First-principles data

BaNiSTe [Pmm2, #25] by PBEsol => energy of formation -1.03 eV/atom